Ti8VSn2 (space group Immm) by DFT-r2SCAN → product of resistivity and electron mean free path along the least favourable axis 56.0 ×10⁻¹⁶ Ω m²
Mg3Pd3In (space group R-3m, #166) by DFT-r2SCAN → product of resistivity and electron mean free path along the least favourable axis 13.6 ×10⁻¹⁶ Ω m²